DFT results

When Al4Sb3P (P-43m) is calculated with DFT-PBE, the calculated E_gap is 0.9 eV.
We ran HSE06@PBE on tetragonal WO3 (P-42_1m, No. 113) and found that its calculated E_gap is 2.8 eV. In the lab, WO3 (P21/c) shows a band gap of 2.7 eV.
When orthorhombic WTiO4 (Cmmm, No. 65) (+3% uniaxial strain along [001]) is calculated with DFT-PBEsol, the calculated E_gap is 0.0 eV.
When tetragonal BAlAs2 (P-4m2, No. 115) is calculated with GLLB-SC, the calculated E_gap is 1.0 eV.
When orthorhombic Li2TiMoO6 (Pmm2, No. 25) is calculated with DFT-HSE06, the calculated E_gap is 2.4 eV.
We ran DFT-PBE on monoclinic La2YLuO6 (Pm, No. 6) (-2% uniaxial strain along [001]) and found that its calculated E_gap is 4.1 eV.
We ran HSE06@PBE on triclinic SbI3Cl8 (P-1, No. 2) (+1% uniaxial strain along [100], other dimensions held) and found that its calculated E_gap is 1.8 eV.
When Ti4V3MoN4 (Pmm2) is calculated with DFT-PBEsol, the calculated E_gap is 0.0 eV.
We ran DFT-PBE on LaAsS3 (P21/m) and found that its calculated E_gap is 1.4 eV.
We ran GW (G0W0@PBE) on trigonal YLuO3 (P3m1, No. 156) (+3.6% biaxial strain in the (0001) plane) (remark: doubtful: the result may have an error that comes from the set-up or the analysis) and found that its calculated E_gap is 5.1 eV.
When trigonal ordered In0.75Ga0.25Se (P3m1, No. 156) (+1% biaxial strain in the (0001) plane) is calculated with PBE+D3(BJ), the calculated E_gap is 0.2 eV.
When hexagonal Co6MoSi6 (P6/mmm, No. 191) is calculated with DFT-PBE, the calculated E_gap is 0.0 eV.